First-principles data

gas-phase reaction Hf(iBu)(NMe2)3 → HfH(NMe2)3 + Me2C=CH2
functional: PBE0-D3(BJ)
remark: not checked against measurements
ΔH(298 K) of reaction: 109.0 kJ/mol
ΔrS(298 K, 1 bar): 170 J/(mol K)

decomposition of surface-bound CH3C(CH)OH to surface-bound CH3C(C)OH and hydrogen adatom on Ir(111)
functional: RPBE//rev-vdW-DF2
remark: not checked against measurements
ΔE of reaction with adsorbates at infinite separation: -0.76 eV

InAs (F-43m) with Sc on 6.25% of the In sites (1.1×10²¹ cm⁻³), periodic array of neutral dopants, at the undoped r2SCAN+rVV10 lattice, no spin-orbit coupling
functional: LAK on r2SCAN geometries
remark: not checked against measurements
center of gravity of the scandium d level in the conduction band referenced to the valence band maximum: 2.59 eV
lowest energy of the scandium d level in the conduction band, referenced to the top of the valence band: 1.99 eV
energy above the valence band edge of the top of the Sc d level in the conduction band: 3.96 eV
fractional occupancy f of the Sc d resonance in the conduction band: 0.0 %
Sc-projected weight of the Sc d resonance in the conduction band: 47 %

atomic N adsorbed on 4H-SiC(0001), with one OH on each top Si atom, coverage 1.02 per nm², reacted: NH (with H from the surface, on O)
functional: ωB97M-V//r2SCAN+rVV10
remark: not checked against measurements; an idealized termination; other products may be lower
ΔE_ads, reactive, from the gas phase (exothermic < 0): -1.30 eV

zinc-blende AlAs (F-43m), Sn on As's site, charge -1, no free-carrier scattering, 1e20 defects/cm³
functional: HSE06 (partly with r2SCAN force constants) + T-matrix and Boltzmann transport
remark: the same calculation in r2SCAN missed its lab check on dopants that give free carriers; the defect's scattering is probably a little low
⟨τph-def⁻¹⟩ at 0.5 THz (IFC perturbation only): 0.0064 ns⁻¹
⟨τph-def⁻¹⟩ at 1 THz (IFC perturbation only): 0.11 ns⁻¹
⟨τph-def⁻¹⟩ at 1.5 THz (IFC perturbation only): 0.74 ns⁻¹
⟨τph-def⁻¹⟩ at 2 THz (IFC perturbation only): 4.5 ns⁻¹
⟨τph-def⁻¹⟩ at 3 THz (IFC perturbation only): 62 ns⁻¹
⟨τph-def⁻¹⟩ at 4 THz (IFC perturbation only): 39 ns⁻¹

chromium-doped ZrO2 in the polar Pca2_1 phase, Cr on 12.5% of cation sites with compensating V_O on 3.12% of O sites, stress-free, one quasi-random Zr28Cr4O62 cell, single domain, axis 1 the long one and 3 along the polarization as counted from fluorite
functional: HSE06
remark: not checked against measurements
elastic stiffness coefficient c11 (Voigt notation): 325 GPa
elastic stiffness coefficient c22 (Voigt notation): 371 GPa
elastic stiffness coefficient c33 (Voigt notation): 380 GPa
elastic stiffness coefficient c23 (Voigt notation): 131 GPa
elastic stiffness coefficient c13 (Voigt notation): 101 GPa
elastic stiffness coefficient c12 (Voigt notation): 131 GPa

Si2ON2 (Cmc2_1), substitutional P impurity at the O site
functional: DD-RSH-CAM
remark: a charge may not be stable; the host's gap may be too wide; this method missed its lab check
(2+/+) CTL above the VBM: 1.64 eV
(2+/+) CTL below the CBM: 6.47 eV

Ga2O3 in the amorphous state, O atom (neighbours Ga at 1.86 Å (which has 4 O), Ga at 1.93 Å (5 O), Ga at 2.02 Å (5 O); 2.68 Å from the defect) at an O vacancy holding one H (charge 0; as H on metal; the missing O was bonded to 3 Ga; nearest metals Ga at 1.4 Å, Ga at 1.8 Å, Ga at 2.6 Å, Ga at 3.4 Å and Ga at 3.5 Å)
functional: HSE06 on r2SCAN geometries
remark: not checked against measurements; a learned potential made the glass; this form is never the stable one in HSE06
¹⁷O a_iso: -85.0 MHz
¹⁷O hyperfine tensor eigenvalue closest to zero: -61.0 MHz
¹⁷O HFC tensor principal value of intermediate magnitude: -62.0 MHz
oxygen-17 principal hyperfine parameter A of largest magnitude: -131 MHz

surface reaction CH2CH(CH2)O_ads → CH2CHO_ads + CH2_ads over Mo(110)
functional: r2SCAN+rVV10//rev-vdW-DF2
remark: not checked against measurements
ΔE of reaction with adsorbates at infinite separation: -0.39 eV

a-C:H (36 at.% H, C96H54), one H2O molecule, at one cell's bottleneck, in a ring of 26 C atoms, centred 1.39 Å from the nearest atom of the undisturbed glass, closest contact H to H 1.83 Å
functional: PBE0-D3(BJ) on r2SCAN+rVV10 geometries
remark: not checked against measurements; the glass is a bond-switching model; for the intact gas, which may also react with the glass
bottleneck energy of the easiest permeation path through the glass, relative to the permeant in vacuum: 1.54 eV
ETS − E_min for diffusion (TS: highest point of the easiest path through the glass, min: lowest-energy site): 1.91 eV

amorphous InGaZnO4 quenched at 3 K/ps, O atom (bonded to 1 In, 1 Ga and 2 Zn; 3.17 Å from the defect) at interstitial H (charge -1; as a hydroxyl; nearest metals In at 2.5 Å, Zn at 2.6 Å, In at 2.6 Å, Ga at 2.8 Å and Zn at 2.8 Å)
functional: r²SCAN
remark: not checked against measurements; a learned potential made the glass; it may ionize in a larger cell; metals trap two of the electrons, and in HSE06 such forms are almost never as stable as charge +1; without the cell's charged background, about 0.2 eV higher per unit of positive charge; with the core hole its sign may differ
initial-state chemical shift of the O 1s binding energy from its mean in the defect-free film: 0.59 eV
change in the atom's initial-state O 1s binding energy on introducing the defect: 0.13 eV

alpha-GaN, substitutional Li impurity at the Ga site neighboring a substitutional Ca impurity at the Ga site, charge -2, Cs symmetry, local vibrational mode: the 4th highest of 5 found about its light atoms, in a phonon gap
functional: r²SCAN
remark: the defect has a further local mode, which wasn't calculated; further local modes may be missing
fraction of the mode's kinetic energy localized on the defect's Li atom: 0.30
KE(N)/KE(mode) for N at 1.99 Å from defect Li (higher ratio of 2 such atoms): 0.22
proportion of the vibrational mode's kinetic energy carried by an N neighbour 1.99 Å away from the Li of the defect (lesser share of 2 such neighbours): 0.14
fraction of the mode's kinetic energy on a nearby Ga atom: 0.07
angle between the c axis and the displacement of the defect Li atom: 89 degrees